PET-OMat-S (machine-learned potential) run on CdHg2ZnS4 [I-42m], Ga substituting for Zn, 1 in 4 finished: substitution energy = 0.17 eV